DFT results

Q: What does PBE0-D3(BJ) on r2SCAN+rVV10 geometries give for the reaction Si-O + H2S → Si-SH + H-O of one molecule with one Si-O bond in amorphous carbon-doped silicon oxide (SiCOH) with a methyl/Si molar ratio of two thirds (represented by Si$_{27}$C$_{18}$O$_{45}$H$_{54}$) (for one 1.63 Å Si–O bond selected for low transition-state energy, attacked Si coordinated by 3 O and 1 C, leaving O by 2 Si, Si–O–Si angle 140°) (remark: not checked against measurements; the glass is a bond-switching model)?
A: The energy of the molecule beside the bond before it reacts (relative to the free gas and the empty glass) is -0.42 eV.

Task: estimate the r2SCAN with semicore states result for an O atom (bonded to 2 In and 2 Zn at 2.02 to 2.26 Å) in amorphous In-Zn oxide (In:Zn = 1:5) (defect-free, quenched sample 2) (remark: such values missed their lab check; a learned potential made the glass).
Answer: quadrupole coupling C_Q of ¹⁷O 3.18 MHz

Q: What does GGA-PBEsol give for rutile TiO2 with 1 Sn for Ti in 8 formula units ((001) film at +2% biaxial strain, space group P1, the ideal rutile cell's axes a ≤ b, single domain at 0 K and fixed strain) (remark: the same calculation in r2SCAN+rVV10 missed its lab check; functionals disagree on whether it's polar; the cell is polar, so this may be a frozen ferroelectric's response; r2SCAN+rVV10 missed a lab check of how strain shifts anatase's soft mode; undoped rutile TiO2 comes out much too soft)?
A: The polarization induced by 1 MV/cm (normal to the film, in the softer sense) is 17.57 μC/cm² and the energy density stored at 1 MV/cm (normal to the film, in the softer sense) is 6.64 J/cm³.

Q: What does PBEsol ΔSCF on r2SCAN+rVV10 geometries give for an S atom (in C2H5S; bonded to C, and to 2 Ga of the surface) of reacted EtSH (split into C2H5S (on Ga) and H (on O)) on bare (010)-oriented β-Ga$_{2}$O$_{3}$ surface (areal coverage of 0.73 per square nanometer) (remark: not checked against measurements; the surface is metastable, as it has a lower form; other products may be lower)?
A: The core-level S 2p3/2 binding-energy shift (relative to S bonded to H and C in gaseous EtSH) is -0.51 eV.

Task: estimate the LDA result for wurtzite AlN co-doped with Zn (8.33% of cation sites) and Ti (8.33% of cation sites) (film orientation (0001), 0% biaxial strain, Al$_{40}$Zn$_{4}$Ti$_{4}$N$_{48}$ simulation cell, one quasi-random structure) (remark: not checked against measurements).
Answer: static permittivity perpendicular to c (at fixed strain) 9.12 and static permittivity along c (at fixed strain) 12.01

Task: estimate the CCSD(T)//ωB97X-D3(BJ) result for the gas-phase dissociative ionization e⁻ + AsCl2(SMe) → AsCl2⁺ + SMe + 2 e⁻ (remark: not checked against measurements).
Answer: thermochemical threshold energy at 0 K 11.10 eV

Q: What does HSE06 on r2SCAN geometries give for an O atom (of a hydroxyl; neighbours Ga at 1.92 Å (which has 5 O), Ga at 2.06 Å (5 O); H at 0.979 Å; 0.98 Å from the defect) at interstitial H (charge -1; as a hydroxyl; nearest metals Ga at 2.4 Å, Ga at 2.6 Å, Zn at 2.9 Å, In at 2.9 Å and Zn at 3.0 Å) in amorphous InGaZnO4 (remark: such values missed their lab check; a learned potential made the glass; it may ionize in a larger cell; metals trap two of the electrons, and in HSE06 such forms are almost never as stable as charge +1; includes a lasting rearrangement of the glass)?
A: The quadrupole coupling C_Q of ¹⁷O is 7.26 MHz and the field-gradient asymmetry η is 0.69.

Q: What does r²SCAN give for ruthenium aluminide (RuAl) (Pm$\bar{3}$m) (sheared along [001] on the (110) plane with hydrostatic pressure held at 8 GPa, remaining stresses relaxed, stress and strain referenced to the hydrostatically compressed crystal) (remark: run without spin, though a magnetic state lies lower at the highest stress)?
A: The strain normal to the plane (at 1.4% shear strain) is 0.0 %, the strain normal to the plane (at 3.5% shear strain) is 0.2 %, the strain normal to the plane (at 7% shear strain) is 0.7 %, the strain normal to the plane (at 10.5% shear strain) is 1.4 %, the strain normal to the plane (at 14% shear strain) is 2.4 % and the strain normal to the plane (at 17.5% shear strain) is 3.6 %.

Q: What does HSE give for hydrogen at the arsenic position (HAs) in gallium arsenide (GaAs)?
A: The distance from the H atom to its nearest neighbour, Ga (charge +2) is 1.62 Å, the displacement of the H atom from the lattice site (charge +2) is 0.74 Å, the distance from the H atom to its nearest neighbour, Ga (charge 0) is 1.55 Å, the displacement of the H atom from the lattice site (charge 0) is 0.94 Å, the distance from the H atom to its nearest neighbour, Ga (charge -2) is 1.60 Å and the displacement of the H atom from the lattice site (charge -2) is 1.12 Å.

Q: What does ωB97M-V//ωB97X-D3(BJ) give for gas-phase CO elimination from FeF$_{2}$(CO)$_{3}$⁻ yielding FeF$_{2}$(CO)$_{2}$⁻ (remark: not checked against measurements; far from the other functionals; a ground state's spin is unsure; spin-contaminated)?
A: The dissociation energy at 0 K is 0.14 eV.

Q: What does HSE give for yttrium at the tantalum position (YTa) in tantalum(V) nitride (Ta$_{3}$N$_{5}$) (Cmcm) (4c Wyckoff site, 6 N neighbors, mean distance 2.08 Å) (remark: this charge state isn't settled)?
A: The distance from the Y atom to its nearest neighbour, N (charge -2) is 2.19 Å and the displacement of the Y atom from the lattice site (charge -2) is 0.01 Å.

Task: estimate the transition-state theory on rev-vdW-DF2//r2SCAN+rVV10 result for the reaction [C8H10N]* + Ru(EtCp)2 → EtCp* + [C8H10N]Ru(EtCp)* (Ru(EtCp)2 = bis(ethylcyclopentadienyl)ruthenium) at a full inhibitor layer of N,N-dimethylaniline (bound by PhNMe2 → C8H10N* + ½ H2; 2.2 per nm²), less one molecule per cell, on clean TiN(100) surface (1.78 nm² supercell, gas pressure 10 Pa) (remark: not checked against measurements; from a constrained structure, not a true saddle; its electronic state is in doubt; with estimated vibrations).
Answer: log10 of the rate constant of the reaction from the adsorbed state in s⁻¹ (250 °C) -39.0

Task: estimate the HSE result for Al$_{4}$Ca (I4/mmm) (remark: not checked against measurements).
Answer: ballistic conductance per area (across the (001) plane) 0.243 ×10¹⁵ S/m², ballistic conductance per area (across the (100) plane) 0.451 ×10¹⁵ S/m², ballistic conductance per area (across the (110) plane) 0.453 ×10¹⁵ S/m², ballistic conductance per area (across the (101) plane) 0.429 ×10¹⁵ S/m², ballistic conductance per area (across the (111) plane) 0.441 ×10¹⁵ S/m² and ballistic conductance per area (mean over all planes) 0.389 ×10¹⁵ S/m²

Task: estimate the r2SCAN+rVV10 result for Ir/1H-MoSe$_{2}$ monolayer with one upper-face Se monovacancy (one Ir atom, no substrate) (adatom site after deposition from below) (remark: this method missed its lab check).
Answer: height above the sheet's mid-plane -2.70 Å

Q: What does TASK give for interstitial H near the interface of amorphous Al2O3 on β-Ga2O3(-201) (5.3 Å inside a-Al$_{2}$O$_{3}$ from interface 1, coordinated by 1 O (q = +1) or 2 Al (q = -1)) (remark: one site in one model; a metastable level in HSE06; the same calculation in HSE06 missed its lab check)?
A: The transition level above valence band of β-Ga2O3 (0/-1) is 1.60 eV.

Task: estimate the optB88-vdW//rev-vdW-DF2 result for CH$_{3}$CNHCH$_{3}$(a) → CH$_{3}$CNHCH$_{2}$(a) + H(a) on the Rh(111) facet (remark: not checked against measurements).
Answer: reaction energy (each species adsorbed separately) 0.10 eV

Q: What does ωB97M-V//ωB97X-D3(BJ) give for gaseous CuCp(OH) (name: (cyclopentadienyl)(hydroxo)copper)?
A: The change in the cation's energy on relaxing from the neutral's geometry is -0.20 eV and the change in the anion's energy on relaxing from the neutral's geometry (the anion is rearranged) is -0.40 eV.

Task: estimate the scalar-relativistic PBE0 result for an isolated pair of neutral Zn and Cs atoms (lowest electronic state found, head-on collision, by centre-of-mass energy) (remark: not checked against measurements).
Answer: distance of closest approach (at 1000 eV) 0.650 Å and distance of closest approach (at 3000 eV) 0.4625 Å

Task: estimate the r2SCAN on r2SCAN+rVV10 geometries result for intact adsorbed SiH3 on Ru(0001) surface with a 1/4 ML p(2×2) oxygen adlayer in hcp hollow sites (areal coverage of 0.99 per square nanometer) (remark: at best metastable, as a reacted form is lower).
Answer: work function with the adsorbate 5.13 eV

Q: What does ωB97M-V//ωB97X-D3(BJ) give for the gas-phase ion-pair formation e⁻ + Nb(NtBu)F3 → NbF3⁻ + NtBu⁺ (rearranged) + e⁻ (remark: not checked against measurements; a ground state's spin is unsure)?
A: The thermochemical threshold energy at 0 K is 10.45 eV.

Q: What does LAK on r2SCAN geometries give for an O atom (bonded to 2 In and 2 Zn at 1.92 to 2.43 Å) in amorphous In-Ga-Zn oxide (In:Ga:Zn = 10:1:1) (defect-free, quenched sample 2) (remark: such values missed their lab check; a learned potential made the glass)?
A: The quadrupole coupling C_Q of ¹⁷O is 2.73 MHz.

Q: What does r2SCAN-D4//rev-vdW-DF2 give for solid Cu(C10H19N2)2 (C10H19N2 has SMILES C[N-]C(C)=CC(C)=NCC(C)C) (molecular crystal, space group C2/c, Z = 2 in the primitive cell) (remark: the same calculation in rev-vdW-DF2 missed its lab check on differences between like compounds)?
A: The static sublimation energy (no vibrations) is 124.1 kJ/mol, the sublimation enthalpy at 298 K (estimated as the static energy minus 2RT) is 119.1 kJ/mol and the D4 dispersion part of the static sublimation energy is 85.4 kJ/mol.

Task: estimate the harmonic transition-state theory on r2SCAN+rVV10//rev-vdW-DF2 result for CoH(PF$_{3}$)$_{4}$_ads → Co(PF$_{3}$)$_{4}$_ads + H_ads on silicon-terminated CoSi$_{2}$(111) (remark: the same calculation in rev-vdW-DF2 missed its lab check on barriers).
Answer: log10 of the forward rate constant in s⁻¹ (200 °C) 4.2, log10 of the forward rate constant in s⁻¹ (300 °C) 5.8, log10 of the forward rate constant in s⁻¹ (400 °C) 6.9 and log10 of the reaction probability per collision from the gas (300 °C) -6.9

Task: estimate the ωB97M-V/SMD//B3LYP-D4 result for the aqueous cleavage of the Si-O bond of Si(CH2SiH3)(OH)2-OSiH3 (a cluster model of a low-k film or a silane's monolayer) by HF2⁻ (3 further explicit waters, etchant at 1 mol/L, associative path) (remark: this method missed its lab check; the change with temperature is unreliable; a lower path may exist).
Answer: Gibbs energy barrier at 80 °C (largest rise from the reactants or any minimum reached first) 89.6 kJ/mol and log10 of the Eyring rate per bond in s⁻¹ (80 °C, 1 mol/L of etchant) -0.4